Computed values

hydroxyl-covered monoclinic HfO2(-111) with OH densities of 2.3 nm⁻² (terminal) and 2.3 nm⁻² (bridging), O atom (bonded to H and C; donating an H bond to O) of intact adsorbed EtCOOH, 0.76 nm⁻² coverage by r²SCAN ΔSCF on r²SCAN+rVV10 geometries (remark: its lab check passed, but had no case like this; at best metastable, as a reacted form is lower) -> O 1s XPS binding energy referred to the vacuum level of the surface before adsorption and calibrated to a single measured peak 538.19 eV, O 1s CLS relative to the substrate component 2.98 eV, initial-state contribution to the O 1s core-level shift relative to the substrate peak 1.52 eV, final-state (screening) contribution to the O 1s binding energy shift from the substrate line 1.46 eV
Ru(0001) with a quarter monolayer of atomic oxygen adsorbed at hcp hollows in a (2×2) arrangement, O atom (bonded to C, and to 2 Ru of the surface) of intact adsorbed butanal, 0.99 nm⁻² coverage by r²SCAN ΔSCF on r²SCAN+rVV10 geometries (remark: its lab check passed, but had no case like this) -> O 1s BE (vs. EF, one-point calibration to experiment) 530.52 eV
clean (-111)-oriented monoclinic ZrO2 surface, surface O atom (bonded to N of the adsorbate; 2.7 Å above the adsorbate-free surface's top heavy atom) beside reacted NF3 (split into NO (with O from the slab, with no bond to the surface) and 3 × F (on Zr)), 0.75 nm⁻² coverage by HSE06 ΔSCF on r²SCAN+rVV10 geometries (remark: its lab check passed, but had no case like this; other products may be lower; less sure, as electrons probably drifted into a level that the hole pulls down; functionals disagree widely) -> O 1s XPS binding energy referred to the vacuum level of the surface before adsorption and calibrated to a single measured peak 542.65 eV, O 1s CLS relative to the substrate component 7.47 eV
low-cristobalite SiO2(101) with surface Si–CH3 species at an areal density of 4.9 nm⁻², surface O atom (bonded to 2 Si; 2.4 Å below the surface's top heavy atom; one of 8 alike) by PBEsol ΔSCF on r²SCAN+rVV10 geometries (remark: its lab check passed, but had no case like this) -> O 1s core-electron binding energy (CEBE) relative to vacuum after calibration to a single measured line 536.90 eV, O 1s CLS relative to the substrate component 0.10 eV
bare TiN(100), O atom (bonded to C, and to Ti of the surface; O-C 1.22 Å, O-surface Ti 2.14 Å; one of 2 alike) of intact adsorbed tricarbonyl(2,3-dimethylbutadiene)ruthenium, coverage 0.86 per nm² by PBEsol ΔSCF on r²SCAN+rVV10 geometries (remark: its lab check passed, but had no case like this) -> O 1s BE (vs. EF, one-point calibration to experiment) 532.37 eV
bare cubic TaN(100), distorted, O atom (bonded to C, and to Ta of the surface; accepting an H bond from O) of intact adsorbed acetylacetone (enol), coverage 0.65 per nm² by r²SCAN ΔSCF on r²SCAN+rVV10 geometries (remark: its lab check passed, but had no case like this; the thin slab distorts; the surface is metastable, as it has a lower form; the slab is probably too thin, so it may be 0.4 eV off; at best metastable, as a reacted form is lower) -> O 1s BE (vs. EF, one-point calibration to experiment) 531.80 eV
clean α-Al2O3(0001), surface O atom (bonded to 3 Al, and to Si of the adsorbate; 0.1 Å below the adsorbate-free surface's top heavy atom; one of 3 alike) beside reacted SiF2 (split into Si (on O) and 2 × F (on Al)), 0.73 nm⁻² coverage by PBEsol ΔSCF on r²SCAN+rVV10 geometries (remark: its lab check passed, but had no case like this; other products may be lower) -> O 1s XPS binding energy referred to the vacuum level of the surface before adsorption and calibrated to a single measured peak 536.46 eV, O 1s CLS relative to the substrate component 1.00 eV
pristine W(110), O atom (in C8H10O2Ru; bonded to C, and to W of the surface) of reacted tricarbonyl(2,3-dimethylbutadiene)ruthenium (split into C8H10O2Ru (on W) and CO (on W)), 0.88 nm⁻² coverage by r²SCAN ΔSCF on r²SCAN+rVV10 geometries (remark: its lab check passed, but had no case like this; other products may be lower) -> O 1s BE (vs. EF, one-point calibration to experiment) 530.80 eV
hydroxylated wurtzite ZnO(0001) (5.6 bridging OH/nm²), surface O atom (bonded to 2 H and Zn; donating 2 H bonds to O; 0.6 Å above the adsorbate-free surface's top heavy atom) beside reacted acetylacetone (enol) (split into C5H7O2 (on Zn) and H (on O)), 0.92 nm⁻² coverage by r²SCAN ΔSCF on r²SCAN+rVV10 geometries (remark: the slab has an unscreened polarization field; the slab's own field lowers the top's lines by roughly 0.2 eV against the substrate's; other products may be lower) -> O 1s XPS binding energy referred to the vacuum level of the surface before adsorption and calibrated to a single measured peak 536.18 eV, O 1s CLS relative to the substrate component 2.91 eV, initial-state contribution to the O 1s core-level shift relative to the substrate peak 1.11 eV
Si(100)-(2×1) with every dimer capped by one NH2 and one H, the NH2 groups aligned on one side of the row, O atom (bonded to Mo; one of 2 alike) of intact adsorbed MoO2Cl2, 0.85 nm⁻² coverage by HSE06 ΔSCF on r²SCAN+rVV10 geometries (remark: its lab check passed, but had no case like this; at best metastable, as a reacted form is lower; less sure, as electrons probably drifted into a level that the hole pulls down) -> O 1s XPS binding energy referred to the vacuum level of the surface before adsorption and calibrated to a single measured peak 534.79 eV
amorphous Hf0.5Zr0.5O2 on an amorphous SiO2 substrate, mean line of the regular O atoms inside the amorphous Hf0.5Zr0.5O2 in a stack by r²SCAN ΔSCF on HSE06 geometries (remark: one small model of the interface) -> O 1s core-level binding energy referenced to the a-Hf0.5Zr0.5O2 VBM (calibrated against one experimental line) 528.10 eV
monoclinic HfO2(010) between Mo(110) electrodes with 5.6 more O per nm², O atom (bonded to 2 Hf at 2.18 to 2.22 Å and 2 Mo at 2.19 to 2.25 Å; 1.7 Å into the monoclinic HfO2(010) from the electrode's outer plane) in a stack by PBEsol ΔSCF on r²SCAN geometries (remark: atoms' shifts narrowly missed their lab check; one small model of the interface; the oxide's binding energies are probably too high) -> O 1s BE (vs. EF, calibrated to one measured line) 530.82 eV
amorphous Al2O3 between W(110) electrodes, O atom (bonded to 3 Al at 1.78 to 1.88 Å; 5.2 Å into the amorphous Al2O3 from the electrode's outer plane) in a stack by r²SCAN ΔSCF (remark: atoms' shifts narrowly missed their lab check; one small model of the interface; the stack has a lower, rebuilt form; the oxide's binding energies are probably too high) -> O 1s BE (vs. EF, calibrated to one measured line) 532.63 eV
TiN(001)/a-Al2O3/TiN(001) (+5.2 O/nm²), added O atom (bonded to 1 Al at 1.87 Å and 2 Ti at 1.88 to 2.10 Å; 2.1 Å into the amorphous Al2O3 from the electrode's outer plane) at interstitial O (2.1 Å into the amorphous Al2O3 from the electrode's outer plane) in a stack by r²SCAN ΔSCF (remark: atoms' shifts narrowly missed their lab check; one small model of the interface; the stack has a lower, rebuilt form; includes a wider rearrangement of the stack; atoms move off their sites; the oxide's binding energies are probably too high) -> O 1s BE (vs. EF, calibrated to one measured line) 530.83 eV
CoSi2(111) (bare, Si-Co-Si termination), O atom (in OS; bonded to S, and to Si of the surface) of reacted SOCl2 (split into OS (on Co and Si) and 2 × Cl (on Co and Si)), 0.91 nm⁻² coverage by PBEsol ΔSCF on r²SCAN+rVV10 geometries (remark: its lab check passed, but had no case like this; other products may be lower) -> O 1s BE (vs. EF, one-point calibration to experiment) 530.97 eV
bare Ir(111), O atom (in C4O4W; bonded to C; O-C 1.18 Å) of reacted W(CO)6 (split into C4O4W (on Ir) and 2 × CO (on Ir)), coverage 0.98 per nm² by r²SCAN ΔSCF on r²SCAN+rVV10 geometries (remark: its lab check passed, but had no case like this; other products may be lower) -> O 1s BE (vs. EF, one-point calibration to experiment) 530.74 eV